compound	system	method	remark	result
amorphous 2:3:1 indium-gallium-zinc oxide	Ga atom (neighbours O at 1.83, 1.86, 1.87 and 1.93 Å; nearest metal In at 2.90 Å), non-defective cell, melt-quench realization 3	r2SCAN meta-GGA	not checked against measurements; a learned potential made the glass	initial-state gallium 1s core-electron binding energy minus its mean value in the film without defects -0.14 eV
solid Os2(C5H4Me)2(CO)4	molecular crystal, space group P21/c, 2 formula units per primitive cell, hypothetical packing copied from the Ru analogue	rev-vdW-DF2	this method missed its lab check on differences between like compounds; melting and decomposition are ignored; this method overstates metal-organics' vapor pressures, on average over tenfold; this functional's sublimation energies depend on the pseudopotentials	log10 of the vapor pressure in Pa at 25 °C -7.6; log10 of the vapor pressure in Pa at 175 °C 0.5; log10 of the vapor pressure in Pa at 225 °C 2.1; log10 of the vapor pressure in Pa at 275 °C 3.4; subl. temp. (VP = 1 mmHg) 499 K
a bilayer of HfSSe (Se-Hf-S from the bottom) on ZrS2 in AbC BaC stacking	sites lettered from the bottom, anions in capitals, strained to a common lattice	HSE06-D3(BJ) on r²SCAN+rVV10 geometries	not checked against measurements; sensitive to the layer spacing, which this method didn't relax	E − E(AbC AcB) 4.93 meV per unit cell
β-gallia	Bi-on-Ga substitution, octahedral Ga position, charge q = 0, defect density 1e20 cm⁻³, isotropic average	HSE06 (partly with r²SCAN force constants) + T-matrix and Boltzmann transport	the same calculation in r2SCAN missed its lab check	thermal conductivity (lattice part, 200 K) 15.6 W/(m·K); thermal conductivity (lattice part, 400 K) 8.59 W/(m·K); thermal conductivity (lattice part, 600 K) 6.12 W/(m·K)